Computed values

| compound | symmetry | system | theory | remark | result | experimental value |
|---|---|---|---|---|---|---|
| LiFe6SnGe3 | R3m, No. 160 | (0001) biaxial strain, ε_∥ = -2.4%, ε_⊥ = 0 | GGA-PBE | - | net moment 0.94 μB/atom | - |
| IrCu | P-6m2, No. 187 | (0001)-plane biaxial strain: +0.75% | GGA-PBEsol | - | volume 13.2 Å³/atom | - |
| trigonal Se | P3221 | -1.5% uniaxial strain along [11-20] | PBEsol+D3(BJ) | doubtful: it relaxed to a cell whose proportions differ from the given one's by over 8% | energy relative to the unstrained cell 0.844 meV/atom; uniaxial stress, positive in tension -0.635 GPa | - |
| Co5Ag6Ni | P3m1, No. 156 | - | BLYP | - | net moment 0.74 μB/atom | - |
| LiMgIn2 | F-43m, No. 216 | - | PET-OMAD-S (machine-learned potential) | - | volume 22.0 Å³/atom | - |
| KMn8O13 | R-3, No. 148 | - | PBE+U | - | volume 11.6 Å³/atom | - |
| MnFeCo4Ni2 | P3m1, No. 156 | (0001)-plane biaxial strain: +2% | GGA-PBEsol | - | density of states within about 0.2 eV of the Fermi level 1.138 states/eV per atom; spin polarisation near the Fermi level -31.95 %; largest spin moment on one atom 2.397 μB; energy relative to the unstrained cell 12.36 meV/atom; mean in-plane stress, positive in tension 8.935 GPa | - |
| ScB3N4 | Pmm2, No. 25 | - | PET-OMat-S (machine-learned potential) | doubtful: it includes the strain energy of another functional's geometry | energy of formation -0.51 eV/atom | - |
| Nowotny–Juza lithium zinc arsenide | - | - | rSCAN | - | lowest optical phonon at the zone centre (negative if imaginary) 179.5 cm⁻¹ | - |
| AgCuSn2 | Pnnm, No. 58 | - | SCAN | - | density of states within about 0.2 eV of the Fermi level 0.333 states/eV per atom | - |
| Ge2Sc2STe4 | R3m | - | rev-vdW-DF2 | - | volume 27.4 Å³/atom | - |
| columbium (Nb) | - | - | r²SCAN | - | bulk modulus 172 GPa | bulk modulus 170.2 GPa (300 K) |
| CsCl-type ScRu | - | -2.4% [001] uniaxial strain | GGA-PBE | - | lowest optical phonon at the zone centre (negative if imaginary) 210.9 cm⁻¹ | - |
| BT2 (BaTi2O5) | C2/m, No. 12 | (001)-plane biaxial strain: -1.5% | SevenNet-0 (machine-learned potential) | - | energy relative to the unstrained cell 3.986 meV/atom; mean in-plane stress, positive in tension -3.246 GPa | - |
| H2Sb2HfO6 | P-3m1, No. 164 | - | GW (G₀W₀@PBE) | - | calculated smallest direct gap 4.841 eV | - |
| zirconium(IV) silicate (ZrSiO4) | P-421m, No. 113 | - | r2SCAN+D3(BJ)-ATM | - | elastic constant C33 580.0 GPa; elastic constant C44 73.39 GPa | - |
| KYSn2O6 | Amm2, No. 38 | - | LAK | - | hole mass (harmonic mean over directions) 1.645 m_e | - |
| VNbN2 | P4/mmm, No. 123 | - | GGA-PBE | - | volume 10.0 Å³/atom | - |
| ZrTi5N6 | C2/m, No. 12 | - | PET-OMAD-S (machine-learned potential) | - | shear modulus (Hill average) 147.2 GPa; Young's modulus (Hill average) 368.8 GPa | - |
| RuCo5 | Amm2, No. 38 | (100)-plane biaxial strain: -3% | GGA-PBEsol | - | density of states within about 0.2 eV of the Fermi level 1.208 states/eV per atom; spin polarisation near the Fermi level -8.57 %; largest spin moment on one atom 1.593 μB; mean in-plane stress, positive in tension -19.02 GPa | - |
| HfNi4Sn | F-43m | - | PET-OMat-S (machine-learned potential) | - | shear modulus (Hill average) 59.28 GPa; Young's modulus (Hill average) 158.7 GPa; elastic constant C11 216.7 GPa; elastic constant C12 136.8 GPa; elastic constant C44 77.24 GPa; Poisson's ratio (Hill average) 0.338 | - |
| magnesium germanium nitride (MgGeN2) | P3m1, No. 156 | sheared by +2.25% between the [1-100] and [0001] axes | GGA-PBE | without LO-TO splitting | top optical phonon 794 cm-1 | - |
| NbZrCN | R3m, No. 160 | - | r²SCAN | - | energy of formation -1.29 eV/atom | - |
| MoTl2B2 | Imm2, No. 44 | - | GGA-PBE | doubtful: it includes the strain energy of another functional's geometry | energy of formation 0.66 eV/atom | - |